Calculated properties

W in Pm-3n, #223, I–vacancy complex, the lowest of the inequivalent W sites, I next to 14 W, including the vacancy's formation, I taken from I2 gas; r2SCAN+rVV10 on rescaled r2SCAN geometries (remark: not checked against measurements); solution energy (without zero-point energy): 4.90 eV; solution energy (with zero-point energy from r2SCAN): 4.92 eV
hydroxylated Al2O3(0001) of the α phase, with 15.3 bridging OH groups per nm², reaction O-ZnEt* + H2O → O-Zn(OH)* + C2H6 (co-reactant's ligand exchange; following O-H* + ZnEt2 → O-ZnEt* + C2H6; the grafted Zn is bonded to one O and two OH of the surface), 1.37 nm² cell; r2SCAN+rVV10 (remark: the reference surface relaxed to a lower form; charges from the smooth valence density); Bader charge of the reacting Zn atom at the transition state: 1.26 e; Bader charge of the reacting C atom at the transition state: -0.34 e; Bader charge of the reacting O atom at the transition state: -1.26 e; Bader charge of the reacting H atom at the transition state: 0.41 e
indium gallium oxide (amorphous, 1 In per 5 Ga), O atom (bonded to 3 Ga; 2.62 Å from the defect) at an O vacancy holding one H (charge -1; as H on metal; the missing O was bonded to 3 Ga; nearest metals Ga at 2.0 Å, Ga at 2.2 Å, Ga at 2.2 Å, Ga at 3.4 Å and In at 3.5 Å); DFT-r2SCAN (remark: such values missed their lab check; a learned potential made the glass; it may ionize in a larger cell; metals trap two of the electrons, and in HSE06 such forms are almost never as stable as charge +1); quadrupole coupling C_Q of ¹⁷O: 5.22 MHz; field-gradient asymmetry η: 0.59
reaction Ni(acac)2(g) → Ni(s) + 5/2 C2H4(g) + 4 CO(g) + CH4(g), acac: acetylacetonate; optB88-vdW//rev-vdW-DF2 (remark: this method missed its lab check, putting depositions too far uphill); electronic reaction energy: 5.53 eV; reaction free energy with each gas at 1 bar (200 °C): 0.07 eV; reaction free energy with each gas at 1 bar (300 °C): -0.95 eV; reaction free energy with each gas at 1 bar (400 °C): -1.95 eV
indium zinc oxide (amorphous, 1 In per 5 Zn), O atom (neighbours Zn at 1.91 Å (which has 3 O), Zn at 2.07 Å (4 O), Zn at 2.14 Å (4 O), In at 2.14 Å (5 O); 2.35 Å from the defect) at an O vacancy (charge +2; the missing O was bonded to 1 In and 3 Zn; nearest metals Zn at 1.7 Å, Zn at 1.9 Å, Zn at 2.5 Å, In at 2.7 Å and Zn at 3.3 Å); r2SCAN with a full core hole (remark: such values missed their lab check; a learned potential made the glass; includes a lasting rearrangement of the glass); shift of the onset of the O K-edge absorption (relative to the same atom without the defect): 0.18 eV; shift of the centroid of the O K-edge absorption (relative to the same atom without the defect): -0.23 eV
monoclinic HfO2 in P2_1/c, #14, Lu–Nb defect pair (Lu_Hf–Nb_Hf), charge -1, spin 1/2, about C1 symmetry, nucleus: Hf with 7 O at 2.01 to 2.27 Å, 3.4 Å from the atom with the most spin; PBEsol on HSE06 geometries; net spin on the atom (in its Voronoi cell): 0.011 electrons
zinc-blende GaP, O–H defect pair (O_P–H_i), charge 0, C3v symmetry, local vibrational mode: the highest of 4, mainly a stretch of Ga-H; PBEsol at r2SCAN's lattice (remark: the cell may be too small); harmonic wavenumber (64-site cell, one k-point): 1969 cm-1
AlMe2(OiPr) adsorbed on hydroxylated β-Ga2O3(010), with 5.8 terminal OH and 5.8 bridging OH per nm², coverage 0.73 per nm², intact; r2SCAN+rVV10 (remark: a bond of the surface opens); deformation energy of the surface: 1.97 eV; deformation energy of the adsorbate: 1.38 eV; interaction energy of the deformed adsorbate and surface: -5.57 eV; nonlocal dispersion term of the adsorption energy: -0.66 eV
wurtzite GaN in P6_3mc, #186, Mn–P defect pair (Mn_Ga–P_N), charge 0, spin 2, about C3v symmetry, nucleus: Ga with 4 N at 1.93 to 1.98 Å, 2.86 Å from the atom with the most spin, mean of 3 alike; DD-PBE0 on HSE06 geometries (remark: the isotropic part lacks core polarization); isotropic ⁶⁹Ga hyperfine coupling a: 6.69 MHz; axial ⁶⁹Ga hyperfine coupling b (A∥ = a + 2b): 0.68 MHz
InF3 + GeH3 → InF2 + GeH3F (abstraction, gas phase); ωB97X-D3(BJ); reaction entropy at 298 K and 1 bar: 4.4 J/(mol K); zero-point contribution to the reaction enthalpy: 7.9 kJ/mol
α-cristobalite SiO2(101) surface with 4.9 single silanol groups per nm², V atom (in C6H18N3V; bonded to 3 N, and to O of the surface) of the adsorbed product of the step O-H* + V(NMe2)4 → O-V(NMe2)3* + HNMe2, coverage 0.61 per nm²; PBEsol ΔSCF on r2SCAN+rVV10 geometries (remark: its lab check passed, but had no case like this; its calibration, in a metal, may not carry over; the product may have lower forms; about the mean of a spin-split line; less sure for a transition metal in a compound); core-level V 2p3/2 binding energy (from the vacuum level of the adsorbate-free surface, calibrated to one measured line): 519.87 eV
intermediate in the aqueous cleavage of the Ge-Ge bond of GeH3-GeH3 (a cluster model of germanium) by NH2O⁻, 3 further explicit waters, etchant at 1 mol/L, direct path with no adduct; at this point: with the bond broken and a new group on the center; B3LYP-D4/C-PCM; Ge-Ge distance (bond to the leaving group): 6.142 Å; Ge-O distance (new bond): 1.849 Å; angle between the new bond and the bond to the leaving group: 22 degrees
β-Si3N4(0001) with NH2 and NH coverages of 6.0 and 6.0 nm⁻², band of the N-H stretch of weakly hydrogen-bonded NH bonded to two Si (one mode per cell) at the reacting site before the step N-H* + Ru(EtCp)(dmpd) → N-Ru(EtCp)* + Hdmpd (dmpd = 2,4-dimethylpentadienyl), 1.5 nm² cell; DFT-PBEsol (remark: not checked against measurements); infrared intensity (per cell, field normal to the surface): 19 km/mol
sinoite (Si2N2O), Ni on the Si site, charge -2, spin 1, about C1 symmetry, nucleus: Ni with 1 O at 1.88 Å and 3 N at 1.93 to 1.96 Å, part of the defect and with the most spin; DFT-HSE06 (remark: transition-metal guests' couplings missed their lab check; much of the isotropic part may be the PAW potential's error; the orbital term is left out, and may be large); isotropic ⁶¹Ni hyperfine coupling a: 47.4 MHz
Rh_i in amorphous Sc2O3, charge +1, mean over cells; DFT-r2SCAN (remark: a learned potential made the glass); Bader charge of Rh (at the transition state of migration): 0.48 e; net spin moment (at the transition state of migration): 0.0 μB; distance from Rh to its nearest atom (at the transition state of migration): 2.04 Å; strain energy of the glass (at the transition state of migration): 2.24 eV
amorphous In-Ga oxide (In:Ga = 3:1), O atom (bonded to 4 In; 3.35 Å from the defect) at an O vacancy (charge +2; the missing O was bonded to 2 In and 1 Ga; nearest metals Ga at 2.1 Å, In at 2.5 Å, In at 2.7 Å, In at 3.1 Å and In at 3.2 Å); HSE06 on r2SCAN geometries (remark: such values missed their lab check; a learned potential made the glass; the sign means little, as η is near 1); quadrupole coupling C_Q of ¹⁷O: -1.28 MHz